Computed values

WC gives Mg$_4$ZnAl (space group I422, #97) a DOS within ~0.2 eV of E$_F$ of 0.400 states/eV per atom. DFT-LDA predicts that Mo$_5$W$_3$ (space group P4/mmm, #123) (in the unit cell of Ta$_5$W$_3$) has a DOS within ~0.2 eV of E$_F$ of 0.554 states/eV per atom. DFT (PBEsol) predicts that LaRhAl4Si2 (space group P4/mmm) has a DOS within ~0.2 eV of E$_F$ of 0.300 states/eV per atom, a polycrystalline shear modulus in the Voigt-Reuss-Hill approximation of 57.10 GPa, an isotropic Young's modulus in the Voigt–Reuss–Hill (VRH) scheme of 145.5 GPa, a stiffness matrix element C11 of 180.9 GPa, a stiffness matrix element C12 of 68.21 GPa and a stiffness matrix element C13 of 68.46 GPa. HSE06 hybrid DFT predicts that RuPtO4 (space group Cmmm) (remark: doubtful: the run may have ended in a false, metastable or unconverged electronic or spin state) has a DOS within ~0.2 eV of E$_F$ of 0.211 states/eV per atom. r2SCAN meta-GGA gives NbWMo$_4$ (space group Cmm2, #35) a DOS within ~0.2 eV of E$_F$ of 0.489 states/eV per atom. HSE06 hybrid DFT predicts that MoSe$_3$ (space group Imma, #74) has a DOS within ~0.2 eV of E$_F$ of 0.554 states/eV per atom. HSE06 hybrid DFT gives Hf$_3$Si$_2$ (space group P4/mbm, #127) ((110) in-plane biaxial strain of -3%, no out-of-plane cell relaxation) a DOS within ~0.2 eV of E$_F$ of 0.517 states/eV per atom, an E(ε) − E(0) of 38.37 meV atom⁻¹ and a mean in-plane normal stress in the tension-positive convention of -12.01 GPa. optB88-vdW predicts that SrMn$_2$C$_2$ (space group I4/mmm, #139) (remark: doubtful: it relaxed to a cell whose proportions differ from the given one's by over 8%) has a DOS within ~0.2 eV of E$_F$ of 0.685 states/eV per atom, a spin polarization near E$_F$ of -20.31 % and a largest atomic spin magnetic moment of 0.943 Bohr magnetons. WC gives CaLaPdZn (space group F-43m, #216) a DOS within ~0.2 eV of E$_F$ of 0.725 states/eV per atom and a ⟨v$_F$⟩ of 4.553 10⁵ m/s. LDA (VWN) predicts that Ta$_7$Pt (space group I4/mmm, #139) (-1.5% [100] uniaxial strain, lateral dimensions fixed) has a DOS within ~0.2 eV of E$_F$ of 0.687 states/eV per atom. HSE06 hybrid DFT gives GaAl3N3As (space group Cm) (at 6 GPa) a DOS within ~0.2 eV of E$_F$ of 0.030 states/eV per atom. DFT (PBEsol) predicts that WRuIr$_2$ (space group Amm2, #38) has a DOS within ~0.2 eV of E$_F$ of 0.415 states/eV per atom, a polycrystalline shear modulus in the Voigt-Reuss-Hill approximation of 226.5 GPa, an isotropic Young's modulus in the Voigt–Reuss–Hill (VRH) scheme of 565.8 GPa, a ν$_{VRH}$ of 0.249, a polycrystalline longitudinal sound velocity of 5.870 km s⁻¹ and a shear sound speed (polycrystalline) of 3.393 km s⁻¹. HSE12s predicts that MgYCu$_4$ (space group F-43m, #216) has a DOS within ~0.2 eV of E$_F$ of 0.360 states/eV per atom. DFT-LDA gives SrLuSb (space group I4/mmm, #139) a DOS within ~0.2 eV of E$_F$ of 1.095 states/eV per atom. DFT-LDA predicts that BaMgAu$_2$Al$_2$ (space group P-3m1, #164) has a DOS within ~0.2 eV of E$_F$ of 0.456 states/eV per atom. HISS predicts that Li$_5$CdCu$_4$ (space group Cmmm, #65) has a DOS within ~0.2 eV of E$_F$ of 0.241 states/eV per atom.